Computed values

When ScAs (Fm-3m) is measured, the cohesive energy is 227 kcal/mol, or 4.92 eV per atom (six-coordinate structure). Calculations on the scandium arsenide ScAs (P6_3/mmc) with PBE yield a mass density of 4.68 g/cm3, an energy relative to the most stable decomposition products of 76 meV/atom, a cohesion energy of 4.85 eV/atom and a density of states at the Fermi level of 0.16 per eV per atom.

With PBEsol, we obtain for the lithium yttrium scandium oxide Li2YScO4 (P2/c) a mass density of 3.92 g/cm3.